Calculated properties

Compound  Symmetry  Case  Functional  Remark  Defect formation enthalpy ΔH$_{f}$ [eV]
Heusler NbCo$_{2}$Al  Fm$\bar{3}$m  neutral point defect Al$_{Nb}$, 32-atom simulation cell, with respect to the elemental phases  PET-OMat-S (machine-learned potential)  -  -0.49
Y2Pd6B  Fm-3m  neutral Y vacancy, 36-atom cell, from the pure elements  r²SCAN-L  doubtful: it includes the strain energy of another functional's geometry  2.44
Mg14InBi  P4/mmm  neutral Bi-on-Mg antisite (site 3 of 5), 32-atom cell, from the pure elements  r²SCAN+D3(BJ)  doubtful: it includes the strain energy of another functional's geometry  0.27
CuIn4AlO8  F-43m  neutral O vacancy (next to 1 Al), 28-atom cell, from the pure elements  DFT (PBEsol)  -  3.80
tetragonal Li$_{2}$SrSiO$_{4}$  I$\bar{4}$2m  neutral point defect O$_{i}$, 32-atom simulation cell, with respect to the elemental phases  r²SCAN-L  doubtful: it includes the strain energy of another functional's geometry  1.47
rhombohedral Ag$_{3}$GaBi$_{3}$S$_{8}$  R$\bar{3}$m  neutral point defect Ag$_{i}$, 30-atom simulation cell, with respect to the elemental phases  PET-OMAD-S (machine-learned potential)  -  -0.39
SnTe2  P-3m1  neutral Te interstitial, 27-atom cell, Te-rich  PET-OMat-S (machine-learned potential)  doubtful: the cell, or its vacuum, may be too small for this result  1.91
SnGe  R3m  neutral Ge vacancy (site 1 of 4), 32-atom cell, Sn-rich  PET-MAD-S 1.6 (machine-learned potential)  -  1.77